In3Al3As2PBi3 (Cm, monoclinic) / DFT-PBEsol (remark: doubtful: it includes the strain energy of another functional's geometry) / excess enthalpy over a mechanical mixture of R3m InAlAsBi and R3m InAlPBi: -0.396 meV atom⁻¹